{"compound": "IrPt", "space_group": "P4/nmm", "system": "Cu substituting for Ir, 1 in 16", "method": "MS-B86bl", "remark": "doubtful: the average over energy may be far from the value at the Fermi level itself, and can even change the other way", "electronic density of states near the Fermi level (within about 0.4 eV) [states/eV per atom]": 1.093}
{"compound": "Bi1 Br6 Cs1 Ge1 (11-20)", "space_group": "P312", "system": "slab thickness = 7.3 Å", "method": "HSE06", "remark": "doubtful: it includes the strain energy of another functional's geometry", "surface energy σ [J m⁻²]": 0.1}
{"compound": "Au3 In4 Sb2 (010)", "space_group": "Immm", "system": "slab thickness = 7.0 Å", "method": "r2SCAN+SOC", "remark": "doubtful: it includes the strain energy of another functional's geometry", "surface energy σ [J m⁻²]": 0.5}
{"compound": "Ag1 In1 Pd1 Rh1", "space_group": "F-43m", "method": "MACE-MPA-0 (machine-learned potential)", "polycrystalline longitudinal sound velocity [km/s]": 4.062, "vt (polycrystal) [km/s]": 1.796, "elastic Debye temperature θD [K]": 235.6}